DFT results

Within r2SCAN+rVV10, the etch step (*Si)GeCl3 + HF(g) + H2O(g) → *SiH + GeCl3F(g) + H2O(g) (HF breaking the last Ge-Si back bond, with H2O as the proton's relay) on H-terminated Si(111) (one H per surface Si atom) (periodic slab with a lateral area of 1.15 nm²) (remark: this method missed its lab check on barriers) is found to have an energy barrier from the adsorbed reactants to the transition state of 2.58 eV, a TS energy relative to isolated reactants of 1.72 eV and a reverse barrier from the adsorbed products of 1.94 eV.

An ordered alloy with Sn on 1 of 16 Ge sites in Ge (space group Fd3̄m, cubic) (R3m Ge₁₅Sn cell, zero net charge, [111] tensile loading, transverse and shear stresses relaxed) was studied in r2SCAN, where its separation of the neighboring germanium atoms pulled apart most under tensile loading to 0% strain equals 2.490 Å, its separation of the neighboring germanium atoms pulled apart most under tensile loading to 1% strain equals 2.508 Å, its separation of the neighboring germanium atoms pulled apart most under tensile loading to 2.5% strain equals 2.535 Å, its separation of the neighboring germanium atoms pulled apart most under tensile loading to 5% strain equals 2.585 Å, its separation of the neighboring germanium atoms pulled apart most under tensile loading to 7.5% strain equals 2.640 Å and its separation of the neighboring germanium atoms pulled apart most under tensile loading to 10% strain equals 2.703 Å.